With DFT (LDA), we obtain for ordered Sn0.25Si0.75 [P3m1] (remark: doubtful: it includes the strain energy of another functional's geometry) a ΔHf of 0.14 eV atom⁻¹.
With revPBE, we obtain for TiNbCN [I-4m2] (remark: doubtful: it includes the strain energy of another functional's geometry) a ΔHf of -1.01 eV atom⁻¹.
With MACE-MPA-0 (machine-learned potential), we obtain for ordered Hf0.25Zr0.25Ti0.5Si2 [Cm] a ΔHf of -0.58 eV atom⁻¹.
Calculations on SnTiCaSrO6 [I-4] with DFT (PBE) yield a ΔHf of -2.67 eV atom⁻¹.
Calculations on SnC2Si9 [Cm] with DFT (r2SCAN) yield a ΔHf of 0.43 eV atom⁻¹.
With PET-OMat-S (machine-learned potential), we obtain for Ga9NbTaZr [Cm] a ΔHf of -0.30 eV atom⁻¹.
Calculations on ordered HfTa0.5Nb0.5C2 [P4/mmm] with DFT (PBE) yield a ΔHf of -0.82 eV atom⁻¹.
With AM05, we obtain for ordered ZnS0.25Se0.25Te0.5 [Pm] a ΔHf of -0.43 eV atom⁻¹.